| crystal | symmetry | theory | result |
|---|---|---|---|
| Na₂Ca₃PaS₆ | C2/m | r²SCAN | per-atom electron population of the occupied Pa(6d) states 2.4; per-atom electron population of the occupied Pa(5f) states 1.8; VBM-referenced center of mass of the occupied Pa 5f partial DOS -1.25 eV; per-atom electron population of the occupied S(3p) states 5.1; VBM-referenced center of mass of the occupied S 3p partial DOS -3.35 eV |
| Co(PF₆)₂ | P1̄ | r²SCAN+U+rVV10 | per-atom electron population of the occupied Co(3d) states 7.1; VBM-referenced center of mass of the occupied Co 3d partial DOS -1.95 eV; per-atom electron population of the occupied P(3p) states 0.8; VBM-referenced center of mass of the occupied P 3p partial DOS -6.73 eV; per-atom electron population of the occupied F(2p) states 5.5; VBM-referenced center of mass of the occupied F 2p partial DOS -3.58 eV |
| Ca6RhCu2 | P21/c | r²SCAN | per-atom electron population of the occupied Rh(4d) states 9.2; DOS-weighted average of E − E_F over occupied Rh 4d states -2.04 eV; per-atom electron population of the occupied Cu(3d) states 9.9; DOS-weighted average of E − E_F over occupied Cu 3d states -2.83 eV |
| C2H7N4NaO2 | Pnma | r²SCAN+rVV10 | per-atom electron population of the occupied H(1s) states 0.5; VBM-referenced center of mass of the occupied H 1s partial DOS -4.91 eV |